With r2SCAN, we obtain for V5S4 (No. 87) an E_form of -1.08 eV atom⁻¹.
With r2SCAN, we obtain for Ni3Ru2Al6 (No. 164) an E_form of -0.71 eV atom⁻¹.
With r2SCAN, we obtain for Zn4Te5S (Pmmn) (no spin) an E_form of -0.29 eV atom⁻¹.
With r2SCAN+rVV10, we obtain for lanthanum sulfide (No. 206) an E_form of -2.46 eV atom⁻¹. In the lab, La2S3 (phase not stated) shows a formation enthalpy of -1222.3 kJ/mol (298 K).
Calculations on Ba24In16P31Cl (P1) with r2SCAN yield an E_form of -1.04 eV atom⁻¹.
Calculations on Zn4TiGe2SiN8 (No. 1) with r2SCAN yield an E_form of -0.65 eV atom⁻¹.
Calculations on Sc6In5S11 (No. 164) with r2SCAN+rVV10 yield an E_form of -1.58 eV atom⁻¹.
With r2SCAN, we obtain for ScSiS3 (No. 148) an E_form of -1.40 eV atom⁻¹.
Calculations on Cu14Hg6In14BPS34 (P1) with r2SCANh yield an E_form of -0.57 eV atom⁻¹.
Calculations on Ca9Re10O40 (No. 82) with r2SCAN yield an E_form of -2.31 eV atom⁻¹.
With HSE06+D3, we obtain for gamma-cesium tin bromide an E_form of -1.34 eV atom⁻¹.
Calculations on Ge2Ir4O3 (P-1) (no spin) with r2SCAN yield an E_form of -0.77 eV atom⁻¹.